Calculated properties

Calculations on Pca2₁ Hf0.5Zr0.5O2 (film orientation (101), biaxial strain -3%, one Hf16Zr16O64 SQS, switching path: uniform, via Pbcm, oxygen through the cation planes) with PBEsol (remark: not checked against measurements) yield a ferroelectric switching energy barrier of 115.9 meV per formula unit and a half of the polarisation reversal 2P_s along the c-axis of 64.8 μC/cm². Calculations on wurtzite ZnO doped with 8.33% Be on the cation sites ((0001) film, in-plane biaxial strain -3%, a single quasi-random Zn44Be4O48 configuration, best (lowest) unconstrained path found for reversing P in 48 f.u.) with LDA (remark: not checked against measurements) yield a ferroelectric switching energy barrier of 76.3 meV per formula unit. With LDA, we obtain for polar o-Hf0.5Zr0.5O2 with 3.12% of the cations replaced by Be and 1.56% of the O sites left vacant as compensation (film orientation (001), biaxial strain +2%, one Zr16Hf15BeO63 SQS, switching path: uniform, via Pbcm, oxygen through the cation planes) (remark: not checked against measurements) a ferroelectric switching energy barrier of 138.1 meV per formula unit, a ΔE between final and initial polarization states, E_final − E_initial, with dopants kept on their original sites of 0.2 meV per formula unit and a half of the polarisation reversal 2P_s along the c-axis of 71.8 μC/cm². With HSE06 on r²SCAN+rVV10 geometries, we obtain for wurtzite AlN with Zn on 16.7% of the cation sites and Ti on 16.7% of the cation sites ((0001) film at 0% biaxial strain, one quasi-random Al32Zn8Ti8N48 cell, lowest unconstrained path found for polarization reversal in 48 formula units) (remark: not checked against measurements) a ferroelectric switching energy barrier of 88.1 meV per formula unit. Calculations on wurtzite ZnO with Ga on 4.17% of the cation sites and compensating vacancies on 2.08% of the cation sites (stress-free, one quasi-random Zn45Ga2O48 cell, uniform polarization reversal through the layered hexagonal structure) with LDA (remark: not checked against measurements) yield a ferroelectric switching energy barrier of 106.8 meV per formula unit and a ΔE between final and initial polarization states, E_final − E_initial, with dopants kept on their original sites of 0.4 meV per formula unit. With PBEsol, we obtain for wurtzite GaN doped with 8.33% In on the cation sites ((0001) film, +1% biaxial strain, Ga44In4N48 SQS cell, homogeneous polarization switching via the h-BN-like structure) (remark: not checked against measurements) a ferroelectric switching energy barrier of 495.3 meV per formula unit, a ΔE between final and initial polarization states, E_final − E_initial, with dopants kept on their original sites of 0.0 meV per formula unit and a half of the polarisation reversal 2P_s along the c-axis of 127.3 μC/cm². Calculations on Hf0.5Zr0.5O2 in the polar orthorhombic Pca2_1 structure with La replacing 6.25% and Ce replacing 3.12% of the cations, charge-balanced by vacancies on 1.56% of the O sites (fully relaxed, one Zr15Hf14La2CeO63 SQS, uniform shift-across (SA) switching path through Pbcm, O passing through the cation planes) with LDA (remark: not checked against measurements) yield a ferroelectric switching energy barrier of 136.7 meV per formula unit, a ΔE between final and initial polarization states, E_final − E_initial, with dopants kept on their original sites of 0.5 meV per formula unit and a half of the polarisation reversal 2P_s along the c-axis of 69.2 μC/cm². With LDA, we obtain for ferroelectric orthorhombic (Pca2_1) Hf0.5Zr0.5O2 with 1.56% uncompensated oxygen vacancies (per O site) ((111) epitaxial film, biaxial strain of +2%, alloy modelled by one Hf16Zr16O63 SQS, spatially uniform switching via a tetragonal structure) (remark: not checked against measurements) a ferroelectric switching energy barrier of 44.0 meV per formula unit, a ΔE between final and initial polarization states, E_final − E_initial, with dopants kept on their original sites of -4.0 meV per formula unit and a half of the polarisation reversal 2P_s along the c-axis of 52.7 μC/cm². Calculations on Pca2₁ ZrO2 ((101) film at +2% in-plane biaxial strain, single-domain switching, polar and nonpolar (spacer) layers trading places) with PBEsol (remark: not checked against measurements) yield a ferroelectric switching energy barrier of 26.1 meV per formula unit and a half of the polarisation reversal 2P_s along the c-axis of 48.3 μC/cm². Calculations on polar orthorhombic (Pca21) HfO2 with Sr on 3.12% of the cation sites and Ta on 6.25% of the cation sites (stress-free, one quasi-random Hf29Ta2SrO64 cell, uniform polarization reversal through the tetragonal structure) with HSE06 on r²SCAN+rVV10 geometries (remark: not checked against measurements) yield a ferroelectric switching energy barrier of 65.0 meV per formula unit. With LDA, we obtain for w-Zn0.67Mg0.33O with 4.17% Zr and 4.17% compensating vacancies on the cation sublattice (zero pressure, single Zn28Mg16Zr2O48 SQS realization, uniform (no nucleation or domain walls) switching through the layered hexagonal structure) (remark: not checked against measurements) a ferroelectric switching energy barrier of 22.0 meV per formula unit, a ΔE between final and initial polarization states, E_final − E_initial, with dopants kept on their original sites of -0.2 meV per formula unit and a half of the polarisation reversal 2P_s along the c-axis of 67.8 μC/cm². Calculations on polar o-Hf0.5Zr0.5O2 with 12.5% of the cations replaced by Ga and 3.12% of the O sites left vacant as compensation ((001) epitaxial film, biaxial strain of -2%, alloy modelled by one Hf14Zr14Ga4O62 SQS, spatially uniform switching via a tetragonal structure) with HSE06 on r²SCAN+rVV10 geometries (remark: not checked against measurements; the tetragonal structure is distorted) yield a ferroelectric switching energy barrier of 101.5 meV per formula unit.